First-principles data

Calculations on ordered Mg0.5Zn1.5Rh (space group No. 11) with DFT-PBEsol yield an electronic DOS in a window of about ±0.4 eV centered on the Fermi energy of 0.385 states/eV per atom. Calculations on a neutral Ti vacancy (14-fold site) in Ti3GeN (space group Cmcm) (30-atom cell) with DFT-HSE06 yield an electronic DOS in a window of about ±0.4 eV centered on the Fermi energy of 0.396 states/eV per atom. Calculations on Mn substituting for Cu in Ti4Cu2O (space group Fd-3m) (1 in 8) with DFT-r2SCAN yield an electronic DOS in a window of about ±0.4 eV centered on the Fermi energy of 0.640 states/eV per atom, a spin polarization around the Fermi energy of -5.40 %, a net μ_spin per cell of 9.064 μB and a maximum site-projected spin moment of 2.774 μB. With DFT-r2SCAN, we obtain for In2NiRh4Zn (space group No. 123) an electronic DOS in a window of about ±0.4 eV centered on the Fermi energy of 0.515 states/eV per atom, a spin polarization around the Fermi energy of -52.90 % and a maximum site-projected spin moment of 1.152 μB. With HISS, we obtain for Zn substituting for Cu in Ca4Cu (space group P-421c) (12.5% Zn) an electronic DOS in a window of about ±0.4 eV centered on the Fermi energy of 0.750 states/eV per atom. With DFT (LDA), we obtain for Hf3Te2 (space group No. 139) an electronic DOS in a window of about ±0.4 eV centered on the Fermi energy of 0.615 states/eV per atom. Calculations on HgNV6Zn (space group No. 139) with DFT-PBEsol yield an electronic DOS in a window of about ±0.4 eV centered on the Fermi energy of 0.923 states/eV per atom and a mixing enthalpy with respect to P4/mmm V6Zn2N and P4/mmm V6Hg2N of 5.625 meV per atom. With DFT-r2SCAN, we obtain for a manganese substitutional on iron (Mn_Fe) in FeInPd6 (space group No. 123) (1 in 4) an electronic DOS in a window of about ±0.4 eV centered on the Fermi energy of 0.671 states/eV per atom, a spin polarization around the Fermi energy of -13.61 %, a net μ_spin per cell of 18.41 μB and a maximum site-projected spin moment of 4.206 μB. With rev-vdW-DF2, we obtain for B4BaPt4 (space group No. 87) an electronic DOS in a window of about ±0.4 eV centered on the Fermi energy of 0.233 states/eV per atom. With r2SCAN+rVV10, we obtain for ordered Zr0.5Ti1.5Mn (space group No. 123) an electronic DOS in a window of about ±0.4 eV centered on the Fermi energy of 1.063 states/eV per atom. With DFT-HSE06, we obtain for a neutral gallium vacancy defect (v_Ga) (next to 4 N) in AsGa2InN2 (space group No. 44) (30-atom cell) an electronic DOS in a window of about ±0.4 eV centered on the Fermi energy of 0.104 states/eV per atom. With N12, we obtain for ZrPt6Sn (space group P4/mmm) an electronic DOS in a window of about ±0.4 eV centered on the Fermi energy of 0.329 states/eV per atom. With MS-B86bl, we obtain for BiRu8SbY6 (space group No. 10) an electronic DOS in a window of about ±0.4 eV centered on the Fermi energy of 0.588 states/eV per atom and a mixing enthalpy with respect to R-3m Y3Ru4Sb and R-3m Y3Ru4Bi of 0.317 meV per atom. Calculations on C substituting for O in La2O (space group P4/mmm) (1 in 8) with DFT-PBEsol yield an electronic DOS in a window of about ±0.4 eV centered on the Fermi energy of 0.874 states/eV per atom. With HSE12, we obtain for a palladium substitutional on cobalt (Pd_Co) in AsCoNi (space group No. 216) (1 in 8) an electronic DOS in a window of about ±0.4 eV centered on the Fermi energy of 0.354 states/eV per atom. With DFT-r2SCAN, we obtain for D1a Cu4Ti an electronic DOS in a window of about ±0.4 eV centered on the Fermi energy of 0.517 states/eV per atom. Calculations on an iron substitutional on iridium (Fe_Ir) in CaGe2Ir2 (space group No. 139) (1 in 10) with DFT-HSE06 yield an electronic DOS in a window of about ±0.4 eV centered on the Fermi energy of 0.237 states/eV per atom. Calculations on Ba2O6ScSn (space group No. 225) with DFT-HSE06 yield an electronic DOS in a window of about ±0.4 eV centered on the Fermi energy of 0.587 states/eV per atom. With DFT-PBEsol, we obtain for a hafnium substitutional on yttrium (Hf_Y) in B4ScY (space group No. 191) (1 in 9) an electronic DOS in a window of about ±0.4 eV centered on the Fermi energy of 0.307 states/eV per atom. Calculations on S substituting for Te in Hf3TiSe6Te2 (space group P2/m) (1 in 4) with HSE06+D3(BJ) (remark: doubtful: the cells may differ in a second way, such as a distortion that only some of them made, so their differences needn't come from the stated change) yield an electronic DOS in a window of about ±0.4 eV centered on the Fermi energy of 0.117 states/eV per atom. With rMGGAC, we obtain for GaNY3 (space group No. 221) an electronic DOS in a window of about ±0.4 eV centered on the Fermi energy of 0.385 states/eV per atom. Calculations on a manganese substitutional on molybdenum (Mn_Mo) in MoNbTi (space group No. 156) (1 in 9) with HISS yield an electronic DOS in a window of about ±0.4 eV centered on the Fermi energy of 0.718 states/eV per atom. With DFT-HSE06, we obtain for Mg substituting for Zn (next to 12 Zn) in PdZn7 (space group Fm-3m) (1 in 28) an electronic DOS in a window of about ±0.4 eV centered on the Fermi energy of 0.218 states/eV per atom. With DFT-PBEsol, we obtain for a neutral cobalt vacancy defect (v_Co) in Al3Co (space group No. 136) (32-atom cell) an electronic DOS in a window of about ±0.4 eV centered on the Fermi energy of 0.299 states/eV per atom.